formula & symmetry & system & functional & remark & result \\
\hline
gas-phase silylation reaction RuCl4 + SiH4 → Ru(SiH3)Cl3 + HCl & - & - & ωB97M-V on a saddle from the learned potential OrbMol-v2 & not checked against measurements; DFT didn't confirm this saddle; a ground state's spin is unsure & electronic energy of the singlet transition state relative to the separated reactants 83.8 kJ mol⁻¹; transition-state electronic energy relative to the separated reactants (triplet path) 17.6 kJ/mol \\
dissociative electron capture by C2F5CN in the gas phase giving C2F5 + CN⁻ & - & parent molecule: pentafluoropropionitrile & B2GP-PLYP-D3(BJ)//ωB97X-D3(BJ) & not checked against measurements & thermochemical threshold at 0 K 0.83 eV \\
h-BN & P63/mmc & interstitial Fe & r2SCAN+rVV10 & this charge state isn't settled & shortest Fe–N bond length, q = +2 2.23 Å; shortest Fe–B bond length, q = -1 2.01 Å \\
missing O atom with 2 H atoms added, near the boundary of amorphous Al2O3 on amorphous InGa3Zn2O8 & - & 1.1 Å from interface 1 on the amorphous InGa3Zn2O8 side & HISS & one site in one model; a lower structure may be missing; the passivant doesn't stay bonded at the defect; includes a wider rearrangement of the stack; not checked against measurements & passivation reaction energy referenced to H2 molecules, with the Fermi level at mid-gap of amorphous InGa3Zn2O8 (negative = exothermic) -2.77 eV \\
aqueous Ge-O scission with HF as the etching species (GeF3-OGe(OH)3 cluster for GeO2) & - & microsolvated by 3 extra waters, 1 mol/L etchant, associative route & r2SCAN-D4/SMD//B3LYP-D4 & this method missed its lab check & G(TS5, Ge–O cleavage) − G(separated reactants) at 25 °C -30.9 kJ mol⁻¹; G(product complex) − G(separated reactants) at 25 °C -66.1 kJ mol⁻¹ \\
BF3 adsorbed on silicon (100)-(2×1) with one NH2 and one H on every dimer, the NH2 groups lined up on the same side of the row & - & undissociated, 0.85 molecules/nm² & r2SCAN+rVV10 & - & net Bader charge of the adsorbate -0.13 e; change in vacuum level on adsorption 0.25 eV \\
PF2 on the Ru/Si-terminated CsCl-type RuSi(110) surface & - & - & rev-vdW-DF2 & - & net Bader charge of the adsorbate -0.13 e; work function shift on adsorption at 1 adsorbate per 0.97 nm² 0.25 eV; highest harmonic wavenumber of the adsorbate 791 1/cm \\
H-covered (0001) surface of GaN & - & reaction Al(CH3)3(g) + H* → Al(CH3)2* + CH4(g) (exchange with a surface group; the molecule's C atom bonds to the surface group's H atom, and the rest of the molecule stays on the surface) at a surface Ga atom, H adatoms at 0.75 per surface atom, 1.05 nm² cell & r2SCAN+rVV10 & not checked against measurements; other bonds change too & reaction energy from separated reactants to separated products -1.61 eV; reaction energy excluding product desorption (separated reactants to adsorbed products) -1.72 eV; desorption energy of the gaseous product 0.12 eV \\